DFT results

ωB97X-D3(BJ) run on the gas-phase protolysis BBrI2 + HI → BI3 + HBr finished: ΔS_rxn at 298 K and 1 bar = -9.7 J/(mol K), reaction zero-point energy change ΔE_ZPE = 1.0 kJ/mol
harmonic transition-state theory on r²SCAN+rVV10//rev-vdW-DF2 run on reaction Ru(C6H6)* → Ru(cyclo[CCHCHCHCHCH])* + H* on Al/Ru-terminated RuAl(110) (remark: the same calculation in rev-vdW-DF2 missed its lab check on barriers; the slab's lower magnetic state isn't used) finished: log10(k_f/s⁻¹) at 200 °C = 5.6, log10(k_f/s⁻¹) at 300 °C = 6.8, log10(k_f/s⁻¹) at 400 °C = 7.7
r²SCAN+rVV10 run on clean monoclinic HfO2(001) slab, O atom (bonded to 2 H, and to 2 Hf of the surface; donating an H bond to O) of intact adsorbed H2O, adsorbed at an areal density of 0.95/nm² (remark: the surface is metastable, as it has a lower form; at best metastable, as a reacted form is lower) finished: length of the shortest oxygen–hydrogen bond = 0.97 Å, largest bond length d(O–H) = 1.01 Å, min. O-Hf bond length (to surface) = 2.30 Å, maximum O–Hf bond distance to the substrate = 2.50 Å, H···acceptor distance of the hydrogen bond donated to O = 1.68 Å, Δz above the uppermost heavy atom of the adsorbate-free surface = 0.7 Å
r²SCAN+rVV10 run on amorphous InGaZnO4 with 6.9 OH/nm², band of the bend of OH bonded to two Zn (mixed with the bend of OH bonded to Ga and In; the lower in wavenumber of 2 such; one mode per cell) at the reacting site before the step O-SiH2(NEt2)* + H2O → O-SiH2(OH)* + HNEt2 (earlier: SiH2(NEt2)2 binds at O-H and loses NEt2 as HNEt2), slab model with a cell area of 1.2 nm² (remark: such values missed their lab check in r2SCAN+rVV10; one small patch, and a learned potential made the glass) finished: band position (harmonic approximation) = 702 cm^-1, harmonic frequency with H replaced by D = 517 cm^-1
r²SCAN run on initially bare β-Si3N4(10-10), then modified (added HF: 0.8 per nm²), recoil ejection of H from the surface, H knocked outward at 0° to the surface normal, starting 1.33 Å below the highest atom, 1 H-N bond to the substrate, 1.32 nm² supercell at 0 K (remark: not checked against measurements) finished: neutral H removal energy at frozen geometry = 4.23 eV
rev-vdW-DF2//r²SCAN+rVV10 run on GaN(10-10) surface carrying 4.1 adsorbed chlorine atoms per nm², with no adsorbates beforehand, removal of one surface atom as GaCl3(g), in-plane supercell area: 0.99 nm2 (remark: not checked against measurements; an upper bound) finished: removal energy at the easiest site found, with any ligands taken from the surface = 5.47 eV
HSE run on c-BN, Si_{B}-V_{B} complex, charge 0, spin 1, about Cs symmetry, nucleus: B with 4 N at 1.51 to 1.58 Å, 4.1 Å from the atom with the most spin, mean of 2 alike (remark: in a test radical the isotropic part was over 25% off the all-electron value) finished: smallest-magnitude ¹¹B A-tensor principal component = -3.97 MHz, intermediate-magnitude principal value of the ¹¹B hyperfine tensor = -7.42 MHz, ¹¹B hyperfine tensor eigenvalue of largest magnitude = -8.08 MHz, core-polarization correction to the ¹¹B Fermi-contact hyperfine coupling = 0.57 MHz
r²SCAN+rVV10//rev-vdW-DF2 run on the reaction Si(CH3)3* → Si(CH3)2* + CH3* on Pt(111) (remark: the same calculation in rev-vdW-DF2 missed its lab check) finished: activation barrier relative to the adsorbed reactant = 0.34 eV
r²SCAN+rVV10 run on pyridine adsorbed on clean NiO(100), 0.73 intact molecules per nm² (remark: no Hubbard U) finished: surface preparation energy (distortion to the adsorption geometry) = 0.14 eV, adsorbate distortion energy = 0.02 eV, ΔE_int of the deformed adsorbate and slab = -1.42 eV, non-local dispersion part of the adsorption energy = -0.32 eV
r²SCAN run on CuAu-I ordered InGaAs2 (P-4m2), Mo_{Ga}, ordered alloy, ground-state structure in each charge state (remark: not checked against measurements) finished: charge-state +1 relaxation volume, Fermi level pinned to the valence band edge = 4.9 Å3, relaxation volume at charge +1, Fermi level at the bottom of the conduction band = 20.3 Å3, strain derivative of the defect formation energy, dE_f/dε, for biaxial tension in the (001) plane, q = +1, E_F at the VBM = -60 meV/%, dE_f/dε under uniaxial stress ∥ [100] (tetragonal setting, tensile ε > 0, charge state +1, E_F = E_VBM) = -30 meV/%
HSE06-D3(BJ)//r²SCAN+rVV10 run on fluorinated bixbyite In2O3(111), with 3.4 F per nm², ligand transfer F* + Ga(NMe2)3 → NMe2* + GaF(NMe2)2, which hands NMe2 to a top In atom (originally bonded to 3 O and 3 F), 1.78 nm² cell (remark: not checked against measurements) finished: reaction energy with the surface in its lowest-energy configuration found, separated reactants to separated products = -0.04 eV
GGA-PBEsol run on (2×1) reconstruction of clean Si(001), band of the antisymmetric Si-Cl stretch of Cl bonded to Si (2 modes per cell) at the reacting site after the step SiHCl3(g) → SiCl3* + H* (at the two atoms of one dimer (bare Si and bare Ge)), slab model with a cell area of 2.4 nm² (remark: not checked against measurements; the product may have lower forms) finished: per-cell infrared absorption intensity for light polarized normal to the surface = 39 km/mol
r²SCAN+rVV10//rev-vdW-DF2 run on atomic O adsorbed on the Al-terminated (110) surface of D0₂₃ ZrAl3, periodic surface cell of 1.47 square nanometres (remark: not checked against measurements; the surface itself rearranges) finished: average formation energy per adsorbate with respect to O2 gas, 21.1 adsorbates/nm² = -4.81 eV, average formation energy per adsorbate with respect to O2 gas, 21.8 adsorbates/nm² = -4.80 eV
r²SCAN run on Os (P6_3/mmc), calcium diffusion by exchange with a vacancy, replacing osmium, with an osmium-site vacancy as its partner finished: Q_B(Ca, TS) from Bader charge analysis = 1.17 e, magnetic moment of Ca at the transition state = 0 Bohr magnetons, V_rel (saddle point) = 6.2 Å3, d_min(Ca-Os) at the TS = 2.68 Å
PBEsol ΔSCF on r²SCAN geometries run on A-La2O3, N_{O}-Y_{La} complex, charge -1, on the O site with 6 La at 2.73 Å, atom: N with 1 Y at 2.60 Å, 5 La at 2.64 to 2.79 Å and 6 O at 3.10 to 3.23 Å, part of the defect (remark: such values missed their lab check) finished: N 1s core-level binding energy shift relative to substitutional N on the O site in charge state -1 = -0.09 eV
r²SCAN run on Ga7AlAs8 (F-43m), Co_{Ga}, chemically ordered alloy, 4a site, 4 As neighbors, mean bond length 2.46 Å finished: minimum Co–As interatomic distance in charge state 0 = 2.34 Å, displacement of Co from the lattice site in charge state 0 = 0.04 Å, minimum Co–As interatomic distance in charge state -1 = 2.37 Å, displacement of Co from the lattice site in charge state -1 = 0.04 Å